{"compound": "beta-Si3N4", "space_group": "P63/m", "system": "vacancy of N, in its lowest form at each charge", "method": "HSE06", "remark": "the supercell may bias an open shell's anisotropy; a charge isn't stable at this strain; not checked against measurements", "formation enthalpy change of the defect in charge state 0 with -2% equibiaxial strain in the (001) plane [meV]": -210}
{"compound": "low quartz (SiO₂)", "system": "C(O), net spin moment: 0 μB for charge +2, 1 μB for charge +1", "method": "HSE06", "remark": "one charge is never the lowest (negative U)", "charge-state transition level (+/2+) referenced to the VBM [eV]": 2.25, "charge-state transition level (+/2+) under the CBM [eV]": 5.57}
{"compound": "HF on Al/Ir-terminated IrAl(110)", "method": "detailed balance with unit sticking on optB88-vdW//rev-vdW-DF2", "remark": "the same calculation in rev-vdW-DF2 missed its lab check on binding energies", "log10 of the rate constant for desorption in s⁻¹ at 200 °C": 11.7, "log10 of the rate constant for desorption in s⁻¹ at 300 °C": 12.2, "log10 of the rate constant for desorption in s⁻¹ at 400 °C": 12.5}
{"compound": "CdBaGe", "space_group": "#194", "system": "crystal structure from r2SCAN", "method": "LAK", "remark": "its Fermi surface is small, so slight doping could change this greatly", "mean Fermi velocity vF [×10⁵ m/s]": 4.02}
{"compound": "polar Pca2₁ phase of Hf₀.₅Zr₀.₅O₂ with 12.5 cat.% Sn", "system": "zero external stress, single Hf₁₄Zr₁₄Sn₄O₆₄ SQS cell, concerted ferroelectric switching by O migration across the cation layers via Pbcm", "method": "r2SCAN+rVV10", "transition-state volume per cation [Å^3]": 32.65, "calculated electronic band gap (at the transition state) [eV]": 4.3}
{"compound": "zinc-blende BN", "system": "In(B), neutral charge state", "method": "PBEsol", "remark": "from a small supercell, whose images affect the defect strongly", "In–N distance to the 4 nearest N neighbors [Å]": 1.90, "longitudinal force constant ΦL(In–N) for the 4 N atoms nearest to In [eV/Å²]": 26.4}
{"compound": "alpha-Al₂O₃", "space_group": "#167", "system": "Cl(O)-V(O), charge 0, spin 1/2, about C1 symmetry, nucleus: Al with 5 O at 1.86 to 2.05 Å, 2.43 Å from the atom with the most spin", "method": "PBEsol on HSE06 geometries", "aluminum-27 nuclear quadrupole coupling eQV_zz/h [MHz]": -11.8, "Voronoi atomic spin population ρ [electrons]": 0.181}
{"compound": "Rh", "space_group": "#225", "system": "pure shear stress on the (110) plane in the [001] direction", "method": "r²SCAN", "remark": "run without spin, though a magnetic state lies lower at the highest stress; past the first instability in r2SCAN", "strain perpendicular to the slip plane at a shear strain of 31.5% [%]": 1.2}
{"compound": "pristine Ru(0001)", "system": "N atom (bonded to 2 C and Zr, and to Ru of the surface; one of 3 alike) of intact adsorbed ZrCp(NMe2)3, adsorption density 0.99 nm⁻²", "method": "r2SCAN ΔSCF on r2SCAN+rVV10 geometries", "remark": "not checked against measurements", "shift in nitrogen 1s binding energy from that of nitrogen bonded to 2 C and Zr in gaseous cyclopentadienyl tris(dimethylamino)zirconium, after addition of the adsorbate-free surface's work function [eV]": 0.99, "initial-state part of the N 1s shift (relative to N bonded to 2 C and Zr in gaseous ZrCp(NMe2)3, after adding the adsorbate-free surface's work function) [eV]": 3.20, "final-state (screening) part of the N 1s shift (relative to N bonded to 2 C and Zr in gaseous ZrCp(NMe2)3, after adding the adsorbate-free surface's work function) [eV]": -2.21}
{"compound": "CuCl + AlI₃ → CuI + AlClI₂ (gas-phase ligand exchange)", "method": "r2SCAN-D4//ωB97X-D3(BJ)", "remark": "not checked against measurements", "ΔrH(298 K) [kJ mol⁻¹]": -53.4}
{"compound": "NiSi", "space_group": "#62", "system": "Ni-rich by 0.2 at.%", "method": "RPBE + dilute-defect thermodynamics", "remark": "the same calculation in r2SCAN missed its lab check on diffusion in compounds; a lower path may exist", "effective Arrhenius activation energy at 300 °C for vacancy-mechanism diffusion along [010] via V_Ni, vacancy formation included [eV]": 3.83, "Ea = E_f + Em for diffusion along [010] mediated by Si antisite-vacancy pairs at 300 °C, effective value [eV]": 7.33}
{"compound": "isolated neutral Pd–Hf atom pair", "system": "classical trajectories on the repulsive branch of the lowest potential curve found, at the stated c.m. energy", "method": "scalar-relativistic r2SCAN", "remark": "not checked against measurements", "diffusion cross-section Q⁽¹⁾ at E = 100 eV [Å²]": 4.81, "diffusion cross-section Q⁽¹⁾ at E = 300 eV [Å²]": 3.23, "diffusion cross-section Q⁽¹⁾ at E = 1000 eV [Å²]": 1.93, "diffusion cross-section Q⁽¹⁾ at E = 3000 eV [Å²]": 1.09}